zinc-blende GaAs, Pb on the Ga site, charge +1 by r2SCAN -> distance of the lead atom from its nominal lattice position 0.00 Å